{"compound": "BaCa2LaAg4", "space_group": "R-3m, No. 166", "method": "DFT (r2SCAN)", "remark": "metallic, and in good metals electrons carry most of the heat", "Pugh's ductility index (B/G)": 2.33, "longitudinal wave velocity [km/s]": 3.04, "transverse sound velocity [km/s]": 1.59, "Debye-averaged speed of sound [km/s]": 1.78, "Debye temperature θ_D [K]": 174, "minimum lattice thermal conductivity κ_min [W m-1 K-1]": 0.37}
{"compound": "RbAgCrO4", "space_group": "P31c", "method": "r²SCAN + spin-orbit coupling", "r2SCAN E_g w/ SOC [eV]": 2.32}
{"compound": "La3IrBiO", "space_group": "P2_1/m, No. 11", "system": "Ir-193 Mossbauer data", "method": "r²SCAN+rVV10", "Ir isomer shift relative to Ir metal [mm/s]": 3.63}
{"compound": "Rb4KReO6", "space_group": "C2/m, No. 12", "method": "DFT (r2SCAN)", "convex hull distance ΔE_hull [meV/atom]": 3, "crystal binding energy relative to isolated atoms [eV per atom]": 4.16, "calculated density [g/cm³]": 4.98, "formation energy with SOC [eV per atom]": -1.783}